(10-11)-oriented rhombohedral Ta7Cr6 surface (R-3m), 12.6 Å thick film by HSEsol → workfunction 4.16 eV
ZrIn3, (100) slab, approx. thickness 11 Å, Mg instead of the outermost In by HSE06 → workfunction 3.87 eV
(001)-oriented monoclinic V6Mo2Mn surface (C2/m), 18.9 Å thick film by r2SCAN → workfunction 3.56 eV
SnGeTe3 (Ima2), (010) surface, 6.3 Å film by PBEsol → workfunction 4.90 eV